First-principles data

We ran r²SCAN on the Rh_{Zn}^× defect in rhombohedral Sr2Rh3Zn [R-3m, No. 166] (24-atom supercell, referenced to the pure elements) and found that its E_form is 0.25 eV.
When the In_{Ag}^× defect (site 1 of 4) in monoclinic Ag3In2GaSe6 [C2, No. 5] (24-atom supercell, referenced to the pure elements) is calculated with r²SCAN, the E_form is 0.77 eV.
When the V_{Se}^× defect (site 2 of 6) in trigonal NbWSe3Te [P3m1, No. 156] (48-atom supercell, referenced to the pure elements) is calculated with r²SCAN (remark: doubtful: it includes the strain energy of another functional's geometry), the E_form is 3.72 eV.
When the V_{Si}^× defect in tetragonal YbPd2Si2 [I4/mmm, No. 139] (25-atom supercell, referenced to the pure elements) is calculated with revTPSS (remark: doubtful: it includes the strain energy of another functional's geometry), the E_form is 2.26 eV.
When the V_{In}^× defect (site 1 of 8) in trigonal In8P4As3Sb [P3m1, No. 156] (48-atom supercell, referenced to the pure elements) is calculated with PET-MAD-S 1.6 (machine-learned potential), the E_form is 4.39 eV.
We ran r²SCAN on the Ga_{As}^× defect in trigonal Ga4NP2As [P3m1, No. 156] (32-atom supercell, referenced to the pure elements) and found that its E_form is 1.54 eV.
When the V_{Sb}^× defect in trigonal LiAcSbH [P3m1, No. 156] (32-atom supercell, referenced to the pure elements) is calculated with HSE (remark: doubtful: it includes the strain energy of another functional's geometry), the E_form is 4.08 eV.
We ran MS-PBEl on the V_{Pt}^× defect (site 5 of 5) in trigonal Pt5SSe8Te [P3m1, No. 156] (45-atom supercell, referenced to the pure elements) (remark: doubtful: it includes the strain energy of another functional's geometry) and found that its E_form is 2.28 eV.